DFT results

A surface Ga atom (bonded to 3 O, and to Cl of the adsorbate; level with the adsorbate-free surface's top heavy atom) beside reacted BCl3 (split into BCl2 (on Ga and O) and Cl (on Ga)) on bare β-Ga2O3(010) (coverage 0.73 per nm²) was studied in r2SCAN+rVV10 (remark: the surface is metastable, as it has a lower form; other products may be lower), where its minimum bond distance r_min(Ga–O) equals 1.81 angstrom, its longest Ga–O bond equals 1.94 angstrom and its interatomic distance of the Ga-Cl bond (substrate to adsorbate) equals 2.26 angstrom.